Calculated properties

ordered Sr$_{0.375}$Ca$_{0.625}$ (Cmmm, no. 65) by HSE → D(E) averaged from about 0.4 eV below to about 0.4 eV above E$_{F}$ 0.934 states/eV per atom
AgInBi (F-43m, no. 216), point defect V$_{\mathrm{Ag}}$ (q = 0), 24-atom cell by MS-B86bl → D(E) averaged from about 0.4 eV below to about 0.4 eV above E$_{F}$ 0.519 states/eV per atom
Mg$_{2}$AuAg (Fm-3m, no. 225), point defect Cd$_{\mathrm{Mg}}$, 1 in 16 by r²SCAN → D(E) averaged from about 0.4 eV below to about 0.4 eV above E$_{F}$ 0.260 states/eV per atom
Ta$_{4}$CuGa (I422, no. 97) by r²SCAN → D(E) averaged from about 0.4 eV below to about 0.4 eV above E$_{F}$ 0.649 states/eV per atom
Y8ZnTe4Se3 (R-3m), neutral Te-on-Y antisite (next to 3 Se and 3 Te), 32-atom cell by TM → D(E) averaged from about 0.4 eV below to about 0.4 eV above E$_{F}$ 0.392 states/eV per atom
NaBa$_{3}$Nb$_{2}$O$_{9}$ (P-3m1, no. 164), point defect F$_{\mathrm{O}}$ (next to 2 Nb), 1 in 18 by AM05 → D(E) averaged from about 0.4 eV below to about 0.4 eV above E$_{F}$ 0.448 states/eV per atom
In$_{2}$Ga$_{2}$N$_{3}$As (R3m, no. 160), point defect Mg$_{\mathrm{In}}$ (4-fold site), 1 in 8 by GGA-PBEsol → D(E) averaged from about 0.4 eV below to about 0.4 eV above E$_{F}$ 0.070 states/eV per atom
Sr$_{2}$AgCu$_{3}$As$_{4}$ (P-4m2, no. 115), point defect V$_{\mathrm{As}}$ (q = 0) (site 2 of 3), 30-atom cell by v2-sregTM → D(E) averaged from about 0.4 eV below to about 0.4 eV above E$_{F}$ 0.339 states/eV per atom